DFT results

At the r²SCAN level, the zinc titanium oxide Zn3TiO5 in Pmn2_1 shows a magnetic moment of 0.0 μB per atom.
According to r²SCAN, CaVO3 in P21 has a formation energy from the elements of -3.0 eV/atom.